Computed values

Task: estimate the ωB97M-V//ωB97X-D3(BJ) result for the EI fragmentation Ni(CO)3(N2) + e⁻ → [CO]⁺ + Ni(CO)2(N2) + 2e⁻ (gas phase) (remark: not checked against measurements).
Answer: thermochemical threshold Eth(0 K) 15.17 eV

Q: What does ωB97M-V//ωB97X-D3(BJ) give for C2H3⁻ formation by dissociative electron capture in gaseous PH2(vinyl) with loss of neutral PH2 (remark: not checked against measurements)?
A: The thermochemical threshold Eth(0 K) is 2.77 eV.